bare (111)-oriented copper surface, surface Cu atom (bonded to 9 Cu, and to Sb of the adsorbate; level with the adsorbate-free surface's top heavy atom) beside reacted SbH3 (split into H2Sb (on Cu) and H (on Cu)), θ = 1.14 nm⁻² by r2SCAN+rVV10 (remark: other products may be lower) → minimum Cu–Cu bond length 2.47 angstrom, maximum Cu–Cu bond length 2.61 angstrom, Cu–Sb bond length to the adsorbate 2.55 angstrom